Simulation summary

HI(ads) on Mo(321) was studied in rev-vdW-DF2 (remark: this method missed its lab check on binding energies), where its harmonic-oscillator adsorption free energy at 10 Pa, 200 °C equals 0.12 eV, its harmonic-oscillator adsorption free energy at 10 Pa, 300 °C equals 0.34 eV and its harmonic-oscillator adsorption free energy at 10 Pa, 400 °C equals 0.56 eV.